Calculated properties

| compound | symmetry | system | measured | theory | remark | result |
|---|---|---|---|---|---|---|
| Ti$_{5}$SiSb$_{3}$ | P6$_{3}$/mcm, no. 193 | - | - | GGA-PBEsol | - | E$_{f}$ -0.68 eV/atom |
| Th$_{3}$Tl$_{5}$ | Cmcm, no. 63 | - | - | r²SCAN+rVV10 | - | average volume per atom 28.0 Å3/atom |
| Fe$_{2}$Al$_{3}$ | I4/mmm, no. 139 | - | - | r²SCAN, from the Fermi surface | - | direction-averaged plasma frequency 2.97 eV |
| TiSi$_{2}$ (105) surface | I4$_{1}$/amd, no. 141 | - | TiSi2 (Fddd): work function 3.95 eV | r²SCAN | - | work function 4.62 eV |
| Pb$_{3}$CuRu$_{4}$O$_{14}$ | R$\bar{3}$m, no. 166 | neutral O monovacancy (V$_{\mathrm{O}}$) | - | GGA-PBEsol | - | change in total cell magnetization due to one vacancy 0.00 Bohr magnetons |
| Cs$_{2}$Ba$_{2}$SrO$_{4}$ | C2/m, no. 12 | - | - | HSE | - | calculated minimum direct band gap 2.58 eV; calculated band gap with SOC 2.47 eV |
| MoAs2Te2 | P3m1 | (11-20) surface | - | r²SCAN+rVV10 | - | specific surface energy 1.04 J m-2 |
| TlY(C2O4)2·4H2O | I41/a | - | - | HSE | - | calculated minimum direct band gap 4.10 eV; calculated band gap with SOC 4.07 eV |
| Pt$_{3}$Cu$_{2}$B | P4$_{3}$32, no. 212 | - | - | r²SCAN | - | density ρ 15.53 g/cm3; energy relative to competing phases 21 meV per atom; E$_{coh}$ 5.39 eV/atom; density of states at the Fermi level 0.44 per eV per atom |
| ullmannite-type IrSbSe | - | - | - | r²SCAN+rVV10 | - | bulk modulus K 148 GPa |
| Cs2Cd3S4 | Ccce | - | - | r²SCAN+rVV10 | - | bulk modulus K 28 GPa |
| SnH$_{6}$C$_{2}$P$_{2}$O$_{6}$ | R$\bar{3}$, no. 148 | - | - | r²SCAN+rVV10 | - | shear modulus G 14 GPa; modulus of elasticity 33 GPa |
| RhTc$_{2}$O$_{6}$ | P4$_{2}$/mnm, no. 136 | - | - | r²SCAN | - | bulk modulus K 258 GPa |
| ordered MgHf$_{0.5}$Ti$_{0.5}$O$_{3}$ | R3, no. 146 | - | - | r²SCAN | - | clamped-ion permittivity ε$_{∞}$ computed with the r2SCAN functional 4.07 |
| Ni$_{2}$AlSi$_{3}$ | Pn$\bar{3}$m, no. 224 | - | - | r²SCAN | - | density ρ 4.78 g/cm3; energy relative to competing phases 10 meV per atom; E$_{coh}$ 4.95 eV/atom; density of states at the Fermi level 0.19 per eV per atom |
| PdSn$_{2}$ (110) surface | P4/mbm, no. 127 | - | - | r²SCAN | - | specific surface energy 0.67 J m-2 |
| Ti$_{33}$GeSi$_{14}$ | F222, no. 22 | neutral Ti monovacancy (V$_{\mathrm{Ti}}$), titanium-rich environment | - | r²SCAN | - | energy of formation 0.16 eV |
| Ba2Sc3Sn2O2 | I4/mmm | (107) surface | - | r²SCAN | - | specific surface energy 0.76 J m-2 |
| PbGe$_{12}$Si$_{11}$O$_{48}$ (201) surface | C2, no. 5 | - | - | r²SCAN | may be polar | specific surface energy 1.51 J m-2 |
| Ba$_{3}$SnSi$_{3}$Se | R3c, no. 161 | - | - | r²SCAN+rVV10 | - | calculated bandgap energy 1.22 eV |
| TlSc$_{3}$O$_{6}$ | Ia$\bar{3}$, no. 206 | - | - | r²SCAN | - | density ρ 5.70 g/cm3; energy relative to competing phases 46 meV per atom |
| Ti$_{12}$Pt$_{2}$C$_{6}$N$_{5}$ | R$\bar{3}$m, no. 166 | - | - | r²SCAN | - | E$_{f}$ -1.37 eV/atom |
| Rb$_{2}$BiNbO$_{6}$ | P4mm, no. 99 | - | - | HSE | - | calculated bandgap energy 0.78 eV |
| Na$_{3}$C$_{26}$(BH$_{4}$)$_{2}$ | P1, no. 1 | - | - | r²SCAN+rVV10 | - | density ρ 1.84 g/cm3; energy relative to competing phases 7 meV per atom; E$_{coh}$ 6.15 eV/atom; density of states at the Fermi level 0.07 per eV per atom |
| Mn3N4 | Pnma | (121) surface | - | r²SCAN | - | work function 5.16 eV |
| LaAcO2 | R-3m | - | - | r²SCAN | - | density ρ 9.05 g/cm3; energy relative to competing phases 137 meV per atom; E$_{coh}$ 6.20 eV/atom; density of states at the Fermi level 0.43 per eV per atom |
| Bi2Te3O12 | P-3m1 | - | - | r²SCAN | - | calculated bandgap energy 3.07 eV |
| Ni3Se4S2 | Pnnm | - | - | r²SCAN | - | E$_{f}$ -0.33 eV/atom |
| Pt$_{2}$Ti$_{5}$N$_{4}$ | P$\bar{3}$m1, no. 164 | - | - | DFT-LDA | - | calculated bandgap energy 0.00 eV |
| Mg$_{17}$Cd$_{12}$ (100) surface | I$\bar{4}$3m, no. 217 | - | - | r²SCAN | - | work function 3.78 eV |
| Cd$_{3}$In$_{3}$As$_{2}$PSe$_{3}$ | Pmm2, no. 25 | - | - | HSE | - | calculated minimum direct band gap 0.88 eV; calculated band gap with SOC 0.83 eV |
| CdInO(OH)$_{2}$F | Cm, no. 8 | - | - | r²SCAN+rVV10 | - | E$_{f}$ -1.57 eV/atom |